First-principles data

When Ti2Al (I4/mmm) is calculated with r²SCANh, the theoretical band gap is 0.00 eV.
We ran HSE06 on YAuCl6 (yttrium gold chloride) (C2, monoclinic) and found that its theoretical band gap is 2.28 eV.
When BaAuBH4 (R3m, rhombohedral) is calculated with r2SCAN, the theoretical band gap is 2.29 eV.
We ran GW (G₀W₀@r²SCAN) on wurtzite ZnSe (P63mc) and found that its theoretical band gap is 2.77 eV. In the lab, it shows a band gap of 2.8 eV (wurtzite, 300 K, direct).
We ran HSE06 on CdHfF6 (cadmium hafnium fluoride) (R-3, rhombohedral) and found that its theoretical band gap is 7.97 eV.
When KCaI3 (Cmcm) is calculated with r²SCAN+rVV10, the theoretical band gap is 3.96 eV.
When Cs3InF6 (cesium indium fluoride) (Fm-3m, cubic) is calculated with HSE06, the theoretical band gap is 7.17 eV.
When ScBr2F (Immm) is calculated with HSE06, the theoretical band gap is 3.93 eV.
We ran LDA on RbTi2SbO6 (Amm2, orthorhombic) and found that its theoretical band gap is 2.38 eV.
We ran r2SCAN on Rb2WO3(TeO3) (R3m, rhombohedral) and found that its theoretical band gap is 3.14 eV.
When ordered Na0.5Li1.5ZnI4 (P-4, tetragonal) is calculated with G0W0 with spin-orbit coupling, the theoretical band gap is 5.40 eV.
We ran r²SCAN+D4 on LiNb3I8 (lithium niobium iodide) (P3m1, trigonal) and found that its theoretical band gap is 0.86 eV.